clean monoclinic HfO2(001) surface, surface Hf atom (bonded to 6 O, and to Cl of the adsorbate; 1.1 Å below the adsorbate-free surface's top heavy atom) beside reacted TiCl4 (split into Cl3Ti (on Hf and O) and Cl (on Hf)), coverage 0.95 × 10¹⁴ cm⁻² | r2SCAN ΔSCF on r2SCAN+rVV10 geometries (remark: its lab check passed, but had no case like this; the surface is metastable, as it has a lower form; its calibration, in a metal, may not carry over; other products may be lower; less sure for a transition metal in a compound) | EB(Hf 4f7/2) (adsorbate-free surface E_vac = 0, calibrated to one experimental line) 21.97 eV